Calculated properties

According to PBE, Cs$_{2}$SnBr$_{2}$ClI$_{3}$ in Fmm2 has a volume per atom of 43.9 Å³ per atom. According to PBEsol, a Bi substitutional on Sn (site 1 of 2) in cadmium zinc tin oxide (CdZnSn$_{2}$O$_{6}$) in R3 (1 in 8) has an a-axis lattice constant of 5.453 Å, a c-axis length of 14.40 Å, a mean dopant–neighbour distance over the 6 closest atoms of 2.232 Å and a change in average atomic volume of 1.284 %. Measurements on SiO2 (amorphous) find a mean surface energy of 0.26 J/m² (296 K, total surface energy (enthalpy), heat of solution). At the MACE-MPA-0 (machine-learned potential) level, a (100)-oriented surface of α-cristobalite silicon(IV) oxide in P4$_{1}$2$_{1}$2 (4.9 Å film) shows an E$_{surf}$ of 0.66 J/m^2. According to MEAM (force field), the Fe-Co compound Fe$_{2}$Co in Fmmm has a volume per atom of 11.5 Å³ per atom. According to SevenNet-l3i5 (machine-learned potential), the Co-Cu compound Co$_{3}$Cu$_{2}$ in C2/m (remark: without LO-TO splitting) has a highest phonon wavenumber at q = 0 (without LO–TO splitting) of 266 cm-1. At the HSE06 level, an As substitutional on P in sodium mercury phosphide (Na$_{4}$HgP$_{2}$) in R$\bar{3}$m (1 in 8) shows a calculated largest energy gap near the Fermi level of 1.577 eV and a calculated HOMO-LUMO gap of 1.577 eV. Experimentally, SnO2 (P42/mnm) has a formation enthalpy of -577.6 kJ/mol (298 K). At the SCAN level, tin(IV) oxide in P6$_{3}$/mmc (remark: doubtful: it includes the strain energy of another functional's geometry) shows a formation energy from the elements of -1.34 eV atom⁻¹. At the rev-vdW-DF2 level, a 2D form of tin platinum selenide (Sn$_{3}$PtSe$_{8}$) in C2/m (2 layers) shows a mean nearest-neighbor separation of 2.621 Å, a thickness d from the bottommost to the topmost atom of 9.157 Å and an average spacing between neighboring layers of 5.901 Å.